DFT results

| crystal | symmetry | case | theory | ionization potential [eV] |
|---|---|---|---|---|
| orthorhombic CdNiF4(100) slab | Cmmm | 10.4 Å thick | HSE06 hybrid DFT | 9.30 |